Computed values

transition-state theory on HSE06-D3(BJ)//r2SCAN+rVV10 gives the reaction [C2H3O2]* + Ru(tmm)(CO)3 → [C2H3O2]Ru(tmm)(CO)2* + CO (Ru(tmm)(CO)3 = tricarbonyl(trimethylenemethane)ruthenium) at a full inhibitor layer of acetic acid (bound by AcOH + OH* → C2H3O2* + H2O; 5.4 per nm²), less one molecule per cell, on a-Al2O3 slab with 7.2 surface OH per nm² (surface cell area 1.11 nm², p = 10 Pa) (remark: not checked against measurements; an unconfirmed saddle; one patch of a glass that a learned potential made; the reference layer relaxed to a lower form; the slab has a lower form; with estimated vibrations) a log₁₀ of the net reaction rate per surface site (s⁻¹) at 150 °C, side reactions ignored of -17.8, a log₁₀ of the net reaction rate per surface site (s⁻¹) at 250 °C, side reactions ignored of -14.8 and a log₁₀ of the net reaction rate per surface site (s⁻¹) at 350 °C, side reactions ignored of -12.6.